Computed values

We ran r2SCAN meta-GGA on Ca2Pt2Au (C2/c) and found that its reflectance (450 nm) is 45 %, its reflectance (550 nm) is 48 %, its reflectance (633 nm) is 48 % and its reflectance (650 nm) is 48 %.
We ran r2SCAN meta-GGA on CaCo2Ga2 (I4/mmm) and found that its reflectance (450 nm) is 54 %, its reflectance (550 nm) is 55 %, its reflectance (633 nm) is 54 % and its reflectance (650 nm) is 56 %.
We ran r2SCAN meta-GGA on ordered Hf$_{0.5}$Zr$_{0.5}$ (Pmma, #51) and found that its reflectance (450 nm) is 59 %, its reflectance (550 nm) is 61 %, its reflectance (633 nm) is 58 % and its reflectance (650 nm) is 57 %.
When Hf$_{2}$ZnSb$_{3}$ (P$\bar{4}$m2, #115) is calculated with r2SCAN meta-GGA, the reflectance (450 nm) is 44 %, the reflectance (550 nm) is 40 %, the reflectance (633 nm) is 48 % and the reflectance (650 nm) is 48 %.
We ran r2SCAN meta-GGA on SrLaMg$_{10}$ (Pmmm, #47) and found that its reflectance (450 nm) is 71 %, its reflectance (550 nm) is 68 %, its reflectance (633 nm) is 69 % and its reflectance (650 nm) is 70 %.
We ran r2SCAN meta-GGA on La$_{3}$Cu$_{4}$ (Cmcm, #63) and found that its reflectance (450 nm) is 51 %, its reflectance (550 nm) is 67 %, its reflectance (633 nm) is 67 % and its reflectance (650 nm) is 67 %.
When Hf$_{2}$ZrNiPt$_{2}$Al$_{3}$ (Amm2, #38) is calculated with r2SCAN meta-GGA, the reflectance (450 nm) is 51 %, the reflectance (550 nm) is 54 %, the reflectance (633 nm) is 57 % and the reflectance (650 nm) is 57 %.
When CaCoZnP (P4/nmm, #129) is calculated with r2SCAN meta-GGA, the reflectance (450 nm) is 51 %, the reflectance (550 nm) is 54 %, the reflectance (633 nm) is 60 % and the reflectance (650 nm) is 61 %.
When tetragonal SrCa2YbSb2O (I4mm, #107) is calculated with r²SCAN+rVV10, the reflectance (450 nm) is 33 %, the reflectance (550 nm) is 30 %, the reflectance (633 nm) is 27 % and the reflectance (650 nm) is 27 %.
When CaPtSn (Pnma, #62) is calculated with r2SCAN meta-GGA, the reflectance (450 nm) is 42 %, the reflectance (550 nm) is 42 %, the reflectance (633 nm) is 56 % and the reflectance (650 nm) is 56 %.
We ran r2SCAN meta-GGA on YPdCuSi$_{2}$ (I$\bar{4}$m2, #119) and found that its reflectance (450 nm) is 40 %, its reflectance (550 nm) is 43 %, its reflectance (633 nm) is 50 % and its reflectance (650 nm) is 50 %.
When HfTaIr$_{6}$ (P4/mmm, #123) is calculated with r2SCAN meta-GGA, the reflectance (450 nm) is 58 %, the reflectance (550 nm) is 51 %, the reflectance (633 nm) is 48 % and the reflectance (650 nm) is 48 %.
When Ca2In3Sn (Pmm2) is calculated with r2SCAN meta-GGA, the reflectance (450 nm) is 62 %, the reflectance (550 nm) is 64 %, the reflectance (633 nm) is 69 % and the reflectance (650 nm) is 70 %.
When V3Mn2Rh (P4/mmm) is calculated with r2SCAN meta-GGA, the reflectance (450 nm) is 48 %, the reflectance (550 nm) is 53 %, the reflectance (633 nm) is 55 % and the reflectance (650 nm) is 56 %.
When HfZrSnC (P$\bar{3}$m1, #164) is calculated with r2SCAN meta-GGA, the reflectance (450 nm) is 49 %, the reflectance (550 nm) is 47 %, the reflectance (633 nm) is 47 % and the reflectance (650 nm) is 48 %.
We ran r2SCAN meta-GGA on TiNbSi2P2 (P4mm) and found that its reflectance (450 nm) is 52 %, its reflectance (550 nm) is 48 %, its reflectance (633 nm) is 46 % and its reflectance (650 nm) is 45 %.
We ran r2SCAN meta-GGA on Sc$_{3}$Pt$_{2}$Ga$_{3}$ (P$\bar{6}$2m, #189) and found that its reflectance (450 nm) is 51 %, its reflectance (550 nm) is 58 %, its reflectance (633 nm) is 64 % and its reflectance (650 nm) is 65 %.
When Ta$_{5}$Mn$_{4}$Rh (P4/mmm, #123) is calculated with r2SCAN meta-GGA, the reflectance (450 nm) is 56 %, the reflectance (550 nm) is 57 %, the reflectance (633 nm) is 57 % and the reflectance (650 nm) is 56 %.
When Ra2AgO3 (Immm) is calculated with r2SCAN meta-GGA, the reflectance (450 nm) is 14 %, the reflectance (550 nm) is 16 %, the reflectance (633 nm) is 21 % and the reflectance (650 nm) is 27 %.
When LaRuSiN (P4/nmm, #129) is calculated with r2SCAN meta-GGA, the reflectance (450 nm) is 34 %, the reflectance (550 nm) is 37 %, the reflectance (633 nm) is 29 % and the reflectance (650 nm) is 28 %.
We ran r2SCAN meta-GGA on Sc2Au2Zn (P4/mbm) and found that its reflectance (450 nm) is 50 %, its reflectance (550 nm) is 55 %, its reflectance (633 nm) is 54 % and its reflectance (650 nm) is 55 %.
When Ca$_{3}$Ga$_{2}$Si$_{2}$ (C2/m, #12) is calculated with r2SCAN meta-GGA, the reflectance (450 nm) is 41 %, the reflectance (550 nm) is 39 %, the reflectance (633 nm) is 45 % and the reflectance (650 nm) is 46 %.
We ran r2SCAN meta-GGA on TiNiZn (Cmcm, #63) and found that its reflectance (450 nm) is 53 %, its reflectance (550 nm) is 54 %, its reflectance (633 nm) is 59 % and its reflectance (650 nm) is 59 %.
When IrO2 (P42/mnm) is calculated with r2SCAN meta-GGA, the reflectance (450 nm) is 16 %, the reflectance (550 nm) is 13 %, the reflectance (633 nm) is 22 % and the reflectance (650 nm) is 24 %.
We ran r2SCAN meta-GGA on LaBi$_{2}$F$_{11}$ (Ibam, #72) and found that its reflectance (450 nm) is 6 %, its reflectance (550 nm) is 4 %, its reflectance (633 nm) is 2 % and its reflectance (650 nm) is 3 %.
We ran r2SCAN meta-GGA on Ag$_{4}$Au$_{8}$In (Pmm2, #25) and found that its reflectance (450 nm) is 53 %, its reflectance (550 nm) is 78 %, its reflectance (633 nm) is 86 % and its reflectance (650 nm) is 87 %.
We ran r²SCAN+rVV10 on LaAgBi2 (P4/nmm) and found that its reflectance (450 nm) is 53 %, its reflectance (550 nm) is 52 %, its reflectance (633 nm) is 49 % and its reflectance (650 nm) is 48 %.
When BaSrCaAu$_{2}$ (C2/m, #12) is calculated with r2SCAN meta-GGA, the reflectance (450 nm) is 60 %, the reflectance (550 nm) is 67 %, the reflectance (633 nm) is 68 % and the reflectance (650 nm) is 68 %.
We ran r2SCAN meta-GGA on Mg$_{2}$Ag$_{6}$Sn (C2/m, #12) and found that its reflectance (450 nm) is 69 %, its reflectance (550 nm) is 72 %, its reflectance (633 nm) is 71 % and its reflectance (650 nm) is 71 %.
We ran r2SCAN meta-GGA on copper(I) selenide (Cu$_{2}$Se) (P42$_{1}$2, #90) and found that its reflectance (450 nm) is 33 %, its reflectance (550 nm) is 30 %, its reflectance (633 nm) is 30 % and its reflectance (650 nm) is 31 %.
We ran r2SCAN meta-GGA on Ca$_{2}$YZn$_{4}$Ge$_{4}$ (Immm, #71) and found that its reflectance (450 nm) is 48 %, its reflectance (550 nm) is 45 %, its reflectance (633 nm) is 43 % and its reflectance (650 nm) is 42 %.
When Y$_{4}$Pd$_{12}$Al (Im$\bar{3}$m, #229) is calculated with r2SCAN meta-GGA, the reflectance (450 nm) is 56 %, the reflectance (550 nm) is 57 %, the reflectance (633 nm) is 55 % and the reflectance (650 nm) is 54 %.